Task: estimate the rev-vdW-DF2 result for SiClCH₂CHCH₂ on the mixed cobalt/silicon-terminated CoSi₂ (110) surface (remark: the surface itself rearranges).
Answer: net Bader charge on the adsorbate -0.99 e, work function change on adsorption (one adsorbate per 1.21 nm²) -0.20 eV and highest harmonic wavenumber of the adsorbate 2973 cm-1

Task: estimate the r2SCAN+rVV10 result for HBr on AlN(10-10) with every top Al capped by one NH₂ and every top N capped by one H (undissociated, 1.08 molecules/nm²) (remark: at best metastable, as a reacted form is lower in r2SCAN+rVV10).
Answer: net Bader charge on the adsorbate -0.01 e and vacuum level shift on adsorption -0.11 eV

Q: What does rev-vdW-DF2 give for AlH(CH3)2 adsorbed on Al-terminated RuAl(100) precovered with 2.5 Me-amd per nm² (1.61 nm² cell, Me-amd: N,N'-dimethylacetamidinate)?
A: The net Bader charge on the adsorbate is -0.39 e, the work function change on adsorption is 0.22 eV and the highest harmonic wavenumber of the adsorbate is 3008 cm-1.

Task: estimate the r2SCAN+rVV10 result for C₂H₄ adsorbed on OH/H₂O-terminated GaN(0001), 3 OH and 1 H₂O per 4 top Ga atoms (undissociated, 0.95 molecules/nm²) (remark: the slab has an unscreened polarization field; the surface is metastable, as it has a lower form).
Answer: net Bader charge on the adsorbate 0.02 e and vacuum level shift on adsorption -0.05 eV

Task: estimate the rev-vdW-DF2 result for Ir(CH2CHCHCH2)Cp adsorbed on Ir(211) precovered with 5.5 H per nm² (lateral cell area: 1.82 nm²).
Answer: net Bader charge on the adsorbate 0.26 e, work function change on adsorption -1.12 eV and highest harmonic wavenumber of the adsorbate 3158 cm-1

Q: What does r2SCAN+rVV10 give for HNMe2 adsorbed on fluorinated anatase TiO2(001), with 4.7 terminal F per nm² (undissociated, 0.78 molecules/nm²) (remark: the real surface's reconstruction is left out)?
A: The net Bader charge on the adsorbate is 0.19 e and the vacuum level shift on adsorption is -1.02 eV.

Task: estimate the rev-vdW-DF2 result for Cl-precovered Rh(211) (5.6 Cl per nm²) with adsorbed HCOOH (lateral cell area: 1.07 nm²).
Answer: net Bader charge on the adsorbate 0.04 e, work function change on adsorption -0.46 eV and highest harmonic wavenumber of the adsorbate 3047 cm-1

Task: estimate the rev-vdW-DF2 result for atomic H adsorbed on Ni/Si-terminated NiSi(111) precovered with 1.9 dmap per nm² (1.54 nm² cell, dmap: 1-dimethylamino-2-propoxide) (remark: the layer rearranges into a lower form than its reference).
Answer: net Bader charge on the adsorbate -0.65 e, work function change on adsorption 0.00 eV and highest harmonic wavenumber of the adsorbate 1969 cm-1

Q: What does rev-vdW-DF2 give for cyclo-CH₂CH₂CHCHCH/Ti₅Si₃(0001) (Si/Ti termination) (remark: the program warned about an electronic state)?
A: The net Bader charge on the adsorbate is -1.24 e, the work function change on adsorption (one adsorbate per 1.44 nm²) is -0.43 eV and the highest harmonic wavenumber of the adsorbate is 3045 cm-1.

Q: What does r2SCAN+rVV10 give for HCOOH* on β-Ga₂O₃(010) fluorinated with 2.9 on-top and 8.7 bridging F per nm² (undissociated, 0.73 molecules/nm²) (remark: the surface is metastable, as it has a lower form)?
A: The net Bader charge on the adsorbate is 0.09 e and the vacuum level shift on adsorption is -0.67 eV.

Task: estimate the rev-vdW-DF2 result for atomic I adsorbed on Ru(0001) precovered with 9.8 O per nm² (1.02 nm² cell).
Answer: net Bader charge on the adsorbate -0.04 e, work function change on adsorption -0.50 eV and highest harmonic wavenumber of the adsorbate 135 cm-1

Task: estimate the r2SCAN+rVV10 result for N₂/Ta(110), clean surface (undissociated, 0.81 molecules/nm²).
Answer: net Bader charge on the adsorbate -1.86 e and work function change on adsorption -0.08 eV

Task: estimate the rev-vdW-DF2 result for SiH3SiHSiH3 adsorbed on Si-terminated NbSi2(10-12) precovered with 16.3 F per nm² (1.53 nm² cell) (remark: the surface itself rearranges; the layer rearranges into a lower form than its reference; the layer has a lower arrangement that the search missed; may include a further rebuilding of the surface).
Answer: net Bader charge on the adsorbate 0.39 e, work function change on adsorption -0.37 eV and highest harmonic wavenumber of the adsorbate 2202 cm-1

Q: What does r2SCAN+rVV10 give for MgCp2 adsorbed on bare Cu2O(111) (undissociated, 0.81 molecules/nm²) (remark: partly dissociated, with a bond stretched by over 18%; a bond of the surface opens)?
A: The net Bader charge on the adsorbate is 0.56 e and the vacuum level shift on adsorption is -0.40 eV.

Q: What does rev-vdW-DF2 give for atomic I adsorbed on Si-terminated MnP-type RhSi(011) (axes b < a < c) precovered with 8.2 I per nm² (lateral cell area: 1.58 nm²) (remark: the layer rearranges into a higher form than its reference, and a lower one may exist)?
A: The net Bader charge on the adsorbate is -0.03 e, the work function change on adsorption is -0.01 eV and the highest harmonic wavenumber of the adsorbate is 136 cm-1.

Task: estimate the rev-vdW-DF2 result for SiH2Cl2 adsorbed on Si-terminated C54-TiSi2(111) precovered with 15.4 F per nm² (1.36 nm² cell) (remark: the surface itself rearranges; the layer rearranges into a lower form than its reference; may include a further rebuilding of the surface).
Answer: net Bader charge on the adsorbate 0.03 e, work function change on adsorption -0.10 eV and highest harmonic wavenumber of the adsorbate 2225 cm-1

Task: estimate the r2SCAN+rVV10 result for EtOH adsorbed on Cu(100), with half a layer of Cl in fourfold hollows (c(2×2)) (undissociated, 0.99 molecules/nm²).
Answer: net Bader charge on the adsorbate 0.00 e and work function change on adsorption -0.28 eV

Task: estimate the rev-vdW-DF2 result for Si₃H₈ on iPr-amd-precovered Co/Si-terminated CoSi(100) (1.3 iPr-amd/nm²) (1.56 nm² cell, iPr-amd: N,N'-diisopropylacetamidinate) (remark: an adsorbate has partly split; an adsorbed state may be short-lived; it may split as it lands).
Answer: net Bader charge on the adsorbate -0.19 e, work function change on adsorption 0.14 eV and highest harmonic wavenumber of the adsorbate 2171 cm-1

Q: What does r2SCAN+rVV10 give for EtSH adsorbed on bare 4H-SiC(11-20) (undissociated, 0.93 molecules/nm²) (remark: at best metastable, as a reacted form is lower in r2SCAN+rVV10)?
A: The net Bader charge on the adsorbate is 0.01 e and the vacuum level shift on adsorption is -1.18 eV.

Task: estimate the rev-vdW-DF2 result for Al(C₂H₅)I adsorbed on the Al/Cu-terminated (101) surface of θ-CuAl₂.
Answer: net Bader charge on the adsorbate 0.21 e, work function change on adsorption (one adsorbate per 1.41 nm²) -0.14 eV and highest harmonic wavenumber of the adsorbate 2976 cm-1

Q: What does rev-vdW-DF2 give for TaBr₅ adsorbed on the N(CH₃)₂-precovered Si-terminated TaSi₂(10-12) surface (3.9 N(CH₃)₂/nm²) (lateral cell area: 1.53 nm²) (remark: it may split as it lands)?
A: The net Bader charge on the adsorbate is -0.33 e, the work function change on adsorption is 1.06 eV and the highest harmonic wavenumber of the adsorbate is 263 cm-1.

Q: What does rev-vdW-DF2 give for Al(CH₃)₂Cl* on Al/Ni-terminated NiAl(110) with 3.0 EtCp/nm² (lateral cell area: 1.64 nm²) (remark: it may split as it lands)?
A: The net Bader charge on the adsorbate is -0.03 e, the work function change on adsorption is 0.49 eV and the highest harmonic wavenumber of the adsorbate is 3006 cm-1.

Q: What does rev-vdW-DF2 give for Rh(CH₂CHCH₂)(CH₂CHCH)(ads) on (Al,Rh)-terminated RhAl(110) with I preadsorbed at 3.0 nm⁻² (lateral cell area: 1.01 nm²)?
A: The net Bader charge on the adsorbate is -0.98 e, the work function change on adsorption is -0.41 eV and the highest harmonic wavenumber of the adsorbate is 3115 cm-1.

Task: estimate the rev-vdW-DF2 result for I-precovered Mo(321) (6.3 I per nm²) with adsorbed SiH₄ (lateral cell area: 1.11 nm²) (remark: an adsorbed state may be short-lived; it may split as it lands).
Answer: net Bader charge on the adsorbate -0.63 e, work function change on adsorption 0.20 eV and highest harmonic wavenumber of the adsorbate 2136 cm-1

Q: What does r2SCAN+rVV10 give for BCl3 adsorbed on Ge(110), with one H on each top Ge atom (coverage 0.74 per nm², intact)?
A: The net Bader charge on the adsorbate is -0.02 e and the vacuum level shift on adsorption is 0.03 eV.

Q: What does r2SCAN+rVV10 give for adsorbed SF₆ on hydroxylated bixbyite-type In₂O₃(111), 3.4 bridging OH/nm² (undissociated, 0.56 molecules/nm²)?
A: The net Bader charge on the adsorbate is -0.04 e and the vacuum level shift on adsorption is -0.08 eV.

Task: estimate the rev-vdW-DF2 result for Si₂H₆ adsorbed on the CO-precovered Si-terminated Mo₃Si(110) surface (3.0 CO/nm²) (lateral cell area: 1.35 nm²) (remark: an adsorbate has partly split).
Answer: net Bader charge on the adsorbate -0.49 e, work function change on adsorption -0.10 eV and highest harmonic wavenumber of the adsorbate 2118 cm-1

Q: What does r2SCAN+rVV10 give for atomic N adsorbed on hydroxylated tetragonal SrTiO3(001), SrO-ended, with 3.3 OH that bridge two Sr and 3.3 lattice OH per nm² (areal density of adsorbates: 0.83 nm⁻²) (remark: the real surface's reconstruction is left out; the surface is metastable, as it has a lower form; a bond of the surface opens)?
A: The net Bader charge on the adsorbate is -0.61 e, the vacuum level shift on adsorption is 0.24 eV and the magnitude of the adsorbate's Hirshfeld spin moment is 0.47 μB.

Q: What does r2SCAN+rVV10 give for C₂H₄ on fluorinated rutile SnO₂(110) (4.7 terminal F and 4.7 bridging F per nm²) (undissociated, 0.78 molecules/nm²)?
A: The net Bader charge on the adsorbate is 0.15 e and the vacuum level shift on adsorption is -0.44 eV.

Task: estimate the rev-vdW-DF2 result for SiH3N(CH3)2 adsorbed on Si-terminated PtSi(011) (axes b < a < c) precovered with 3.8 PF3 per nm² (lateral cell area: 1.58 nm²) (remark: the layer rearranges into a lower form than its reference).
Answer: net Bader charge on the adsorbate 0.06 e, work function change on adsorption -0.63 eV and highest harmonic wavenumber of the adsorbate 3100 cm-1

Task: estimate the r2SCAN+rVV10 result for BCl₃ on GaAs(110) with every top Ga capped by one OH and every top As capped by one H (undissociated, 0.74 molecules/nm²) (remark: the surface is metastable, as it has a lower form; at best metastable, as a reacted form is lower in r2SCAN+rVV10).
Answer: net Bader charge on the adsorbate -0.03 e and vacuum level shift on adsorption 0.86 eV

Task: estimate the r2SCAN+rVV10 result for GaMe3 adsorbed on zinc-blende ZnS(110), with one H2S for each top Zn, a third of them split into SH and H (undissociated, 0.82 molecules/nm²).
Answer: net Bader charge on the adsorbate -0.09 e and vacuum level shift on adsorption 0.30 eV